- TiSi3O8 in P3m1, No. 156: DFT-PBEsol (remark: doubtful: the cell and its end members may not have kept one structure) energy of mixing from SiO2 and TiO2 in the P63/mmc structure 19.84 meV/atom